Computed values

Compound & Symmetry & System & Method & Result & experimental value \\
\hline
CsAsSe$_{2}$ & No. 14 & - & r²SCAN & clamped-ion permittivity ε$_{∞}$ computed with the r2SCAN functional 5.45 & - \\
Ge4Sb2Te7 & R-3m & - & r²SCAN+D4 & formation enthalpy -0.06 eV per atom & formation enthalpy = -134.9 kJ/mol (layered tetradymite-like, 298 K, silver-saturated, extrapolated from 455-505 K, EMF of galvanic cells) \\
BiSc$_{11}$W$_{12}$O$_{48}$ & No. 10 & - & r²SCAN+U & theoretical density 7.15 g/cm^3 & - \\
In$_{2}$AsSe & No. 123 & - & GGA-PBEsol & compression modulus 68 GPa & - \\
Pt$_{3}$Cu$_{3}$Al$_{2}$ & No. 47 & - & r²SCAN & compression modulus 199 GPa & - \\
Fe$_{2}$Ga$_{5}$ & No. 127 & - & r²SCAN & average volume per atom 14.5 A^3/atom & - \\
Ba(VO)$_{2}$(PO$_{4}$)$_{2}$ & No. 9 & - & r²SCAN+U & theoretical density 4.19 g/cm^3; E$_{hull}$ (compound itself excluded from the hull) 29 meV/atom & - \\
HgZnSn$_{2}$Sb$_{4}$ & No. 82 & - & r²SCAN+rVV10 & magnetization M 0.00 μB/atom & - \\
Ga$_{2}$Al$_{2}$GeO$_{8}$ & No. 12 & - & r²SCAN & magnetization M 0.00 μB/atom & - \\
PaTiTc2 & Fm-3m & (110) surface & r²SCAN & WF 3.85 eV & - \\
Al3O3N & R-3m & interstitial He & r²SCAN & change in total magnetization of the cell upon insertion of one He atom 0.00 Bohr magnetons & - \\
Y$_{5}$ScN$_{6}$ & No. 12 & (131) face & r²SCAN & ionisation energy 3.33 eV & - \\
Li$_{3}$Mg$_{5}$PbBi$_{3}$ & No. 160 & (11$\bar{2}$0) face & r²SCAN & γ$_{surf}$ 0.52 J/m² & - \\
Ba$_{5}$OS$_{4}$ & No. 79 & - & r²SCAN & theoretical density 4.45 g/cm^3; E$_{hull}$ (compound itself excluded from the hull) 60 meV/atom; E$_{coh}$ 4.91 eV per atom & - \\
AlB2-type TiB2 & P6/mmm & - & r²SCAN & elongation of the Wulff polyhedron 1; flatness of the minimum-surface-energy crystal shape 1.06; ⟨γ⟩_Wulff 3.36 J/m²; formation energy of a 5 nm nanoparticle -0.883 eV per atom; sphericity (Wulff construction) 0.92 & - \\
Hf$_{3}$Cu$_{4}$Si$_{2}$ & No. 189 & - & GGA-PBEsol & calculated energy gap 0.00 eV & - \\
Ca$_{2}$Pd$_{9}$As$_{3}$ & No. 15 & Fe$_{i}$ & r²SCAN & volume change on inserting one Fe atom 15.9 Å3; change in total magnetization of the cell upon insertion of one Fe atom 3.26 Bohr magnetons & - \\
ordered ZnTe$_{0.5}$S$_{0.5}$ & No. 122 & elements: metals & r²SCAN+rVV10 & minimum site-exchange energy of two unlike atoms 5.19 eV & - \\
LiScTe2 & P-3m1 & start: r²SCAN & GW (G₀W₀@r²SCAN) & calculated energy gap 1.64 eV & - \\
Ti$_{2}$CrRh & No. 123 & (102) face & r²SCAN & γ$_{surf}$ 2.30 J/m² & - \\
Sr3Ni3Ga4 & R3m & - & r²SCAN & theoretical density 5.60 g/cm^3; E$_{hull}$ (compound itself excluded from the hull) -23 meV/atom; E$_{coh}$ 3.53 eV per atom; D(E$_{F}$) 0.25 per eV per atom & - \\
Ti3O & P312 & - & r²SCAN & G 75 GPa; Young modulus 196 GPa & - \\
Hf$_{8}$Ti$_{15}$TaO$_{48}$ & No. 8 & - & r²SCAN & formation enthalpy -3.43 eV per atom & - \\
SrPd2Pt3 & P6/mmm & - & r²SCAN & formation enthalpy -0.57 eV per atom & - \\